crystal & symmetry & functional & remark & result \\
\hline
LaRh4In6 & I-42m & r2SCAN & - & mean Bader basin volume (La) 23.3 Å³; mean Bader basin volume (Rh) 21.0 Å³; mean Bader basin volume (In) 21.9 Å³ \\
CoFe2V3P6O24 & #1 & r2SCAN+U shifted to the HSE06 gap & - & refractive index at 589 nm (at 48° from b) 2.07; refractive index at 589 nm (at 54° from c) 2.15; refractive index at 589 nm (at 29° from a) 2.26 \\
SnCoY & #62 & r2SCAN & - & plasma frequency 1.49 eV; rms Fermi velocity 1.86 ×10⁵ m/s; resistivity times mean free path 45.8 ×10⁻¹⁶ Ω m²; lowest plasma frequency 1.32 eV; highest plasma frequency 1.61 eV; resistivity times mean free path along best axis 42.2 ×10⁻¹⁶ Ω m² \\
OsTm3 & #62 & r2SCAN & 4f levels left out & calculated band gap with spin-orbit coupling 0.00 eV \\